Calculations on Y2HfP3 (P-3m1, no. 164) with AM05 yield a ΔEf of -1.54 eV per atom. With HSE06+BSE, we obtain for indium pyrosilicate (P2_1/c, no. 14) a BSE refractive index at 589 nm of 1.906. With PET-OMat-S (machine-learned potential), we obtain for KAcSeTe (R3m, no. 160) a ΔEf of -1.65 eV per atom. Calculations on KLiCdS2 (P3m1, no. 156) with PET-MAD-S 1.6 (machine-learned potential) (remark: without LO-TO splitting) yield a highest-frequency Γ mode without LO–TO splitting of 325 cm⁻¹. Calculations on YPd5Ga (P4/mmm, no. 123) with r²SCAN yield a bulk resistivity at room temperature of 9.2 μΩ·cm. Calculations on TiMoPt6 (P4/mmm) with vdW-DF-cx yield a near-Fermi-level density of states (DOS, window half-width ≈ 0.2 eV) of 0.960 states/eV per atom, a degree of spin polarisation around EF of 43.36 % and a highest spin magnetic moment among all atomic sites of 1.093 Bohr magnetons. Calculations on NaAgHgSiSeTe3 (P1) with HSE06 yield a ΔEf of -0.39 eV per atom. Calculations on BeAg2I2Br2 (Fmm2) with r²SCAN yield a direction-averaged optical dielectric constant of 3.835 and a directionally averaged long-wavelength refractive index of 1.958.